DFT results

Calculations on an O atom (bonded to 2 Ga and 1 Zn; 2.99 Å from the defect) at an O vacancy (charge 0; the missing O was bonded to 1 In, 2 Ga and 1 Zn; nearest metals Ga at 1.5 Å, Zn at 1.7 Å, Ga at 2.4 Å, In at 2.5 Å and In at 3.5 Å) in a-InGaZnO4 cooled at a rate of 270 × 10¹² K/s with DFT (r2SCAN) (remark: not checked against measurements; a learned potential made the glass; with the core hole its sign may differ) yield a ΔE_B(O 1s, initial state) with respect to the pristine-film O average of 0.34 eV and a defect-induced initial-state shift in the O 1s binding energy of the same atom of 0.12 eV.